First-principles data

Within r2SCAN+rVV10, Mg-doped CaTiO₃ perovskite (1 Mg replacing Ca per 8 f.u.) (stress-free, space group Pm) (remark: not checked against measurements) is found to have a fraction of O character at the top of the valence band of 0.96, a Ti weight at the conduction band minimum (CBM) of 0.94 and an O weight at the conduction band minimum (CBM) of 0.05.
the gas-phase reaction CH3CH2OH + SiCl(OSiH3)3 → HCl + Si(OSiH3)3(OCH2CH3) (second reactant: a molecular model of a chloride; surface modeled: silica) was studied in ωB97X-D3(BJ), where its distance between the H and O atoms of the reacting bond in the first reactant equals 0.96 angstrom, its H-O Mayer BO (reacting bond, reactant 1) equals 0.98, its r(Si-Cl) for the reacting bond of reactant 2 equals 2.06 angstrom, its Mayer bond index for the Si-Cl bond that reacts in the second reactant equals 1.12 and its Hirshfeld charge of the reacting Si atom in the second reactant equals 0.57 e.
monoclinic (P21/c) Hf0.5Zr0.5O2 with uncompensated vacancies on 3.12% of the O sites (clamped to the polar phase's (001) plane at 0% biaxial strain, in its own lowest orientation, one quasi-random Hf16Zr16O62 cell) was studied in r2SCAN+rVV10 (remark: not checked against measurements), where its average low-frequency dielectric constant at constant strain equals 18.8, its static κ normal to the film at fixed strain, long axis out-of-plane, 2-fold axis in-plane equals 15.7, its average high-frequency dielectric constant ε∞ equals 5.18, its ε_min^S (static, smallest principal value) equals 15.5, its intermediate principal static dielectric constant (strain-clamped) equals 19.8 and its ε_max^S (static, largest principal value) equals 21.2.
A Hf atom (bonded to 6 O at 1.99 to 2.24 Å and 1 Cl at 2.90 Å; bonded to the added Cl; 3.0 Å into the amorphous HfO2 from the electrode's outer plane) at Cl on N's site (in the electrode's outer plane) in a stack of TiN(001)/a-HfO₂/TiN(001) stack with 5.2 extra O atoms per nm² was studied in LAK ΔSCF on r2SCAN geometries (remark: atoms' shifts narrowly missed their lab check; one small model of the interface; the stack has a lower, rebuilt form; includes a wider rearrangement of the stack; atoms move off their sites; the frozen core made Hf's shifts 21% too large in test molecules), where its Hf 4f core-level shift relative to the same atom in the defect-free structure equals 0.06 eV.
Within r2SCAN meta-GGA, an O atom (bonded to 1 In and 2 Ga; 2.98 Å from the defect) at an O vacancy holding one H (charge -1; as H on metal; the missing O was bonded to 1 In, 1 Ga and 2 Zn; nearest metals Ga at 1.2 Å, Ga at 1.7 Å, Ga at 2.8 Å, Zn at 3.0 Å and In at 3.3 Å) in a-InGaZnO₄ (cooling rate 3 K/ps) (remark: such values missed their lab check; a learned potential made the glass; it may ionize in a larger cell; metals trap two of the electrons, and in HSE06 such forms are almost never as stable as charge +1) is found to have a C_Q (e²qQ/h) of ¹⁷O of 3.99 MHz and an EFG asymmetry parameter η of 0.34.
Within r2SCAN+rVV10, an F atom (bonded to Si of the surface) of reacted CF3 (split into CF2 (on Si) and F (on Si)) on bare Pnma-NiSi(010) (shortest cell edge along b) (coverage 0.89 per nm²) (remark: the thin slab distorts; the surface is metastable, as it has a lower form; other products may be lower) is found to have a length of the F-Si bond to the substrate of 1.61 angstrom and a Δz above the uppermost heavy atom of the adsorbate-free surface of 1.6 angstrom.
Within LC-ωPBE-D3(BJ)/SMD//B3LYP-D4, the formation of GeH₄ and GeF(OH)₂(GeH₃) from HF and Ge(OH)₂(GeH₃)₂ in aqueous solution (undissociated molecules at 1 mol/L in pure water, no explicit solvent) (remark: checked against only a few measurements; the continuum hydrates HF too weakly) is found to have a reaction Gibbs energy ΔrG at 25 °C of -52.6 kJ mol⁻¹.
CF₃COOH on amorphous SiO₂ with 2.1 trimethylsiloxy (OSiMe3) and 2.1 OH groups per nm² (coverage 0.69 per nm², intact) was studied in r2SCAN+rVV10 (remark: not checked against measurements; one small patch, and a learned potential made the glass; the surface is metastable, as it has a lower form; at best metastable, as a reacted form is lower in r2SCAN+rVV10), where its adsorption energy, defined as E(adsorbate/surface) − E(surface) − E(free adsorbate) equals -0.83 eV.
Within ωB97X-D3(BJ), the ligand-exchange pathway from SiCl(CH₃)₃ + SiH₂Cl₂ to SiCl₂(CH₃)₂ + SiH₂ClCH₃ in the gas phase is found to have an entropy of reaction at 298 K and 1 bar of 7.9 J/(mol K) and a zero-point energy difference (products minus reactants) of -0.1 kJ mol⁻¹.
A Rh-on-In substitution (Rh_In) in zinc blende InP (with the pure elements as reservoirs) was studied in r2SCAN+rVV10 with HSE06 band edges (remark: not checked against measurements), where its formation energy (EF = Eg/2) equals 1.86 eV and its favoured charge state with the Fermi energy at the middle of the band gap equals 0.00 e.
An ordered monolayer of the thiol C8H18S (R-SH → RS* + ½ H2, R = octyl) on bare Cu(111) (5.21 molecules per nm², 2 per cell) was studied in rev-vdW-DF2 (remark: not checked against measurements), where its work function Φ of the uncoated substrate equals 5.07 eV.
Ru migration by the vacancy mechanism in WSi2 [I4/mmm] (on W's site, paired with a vacancy of W) was studied in optB86b-vdW on r2SCAN geometries (remark: not checked against measurements; may not be converged with the cell's size), where its Eb(solute–vacancy), with Eb > 0 for attraction equals 0.22 eV.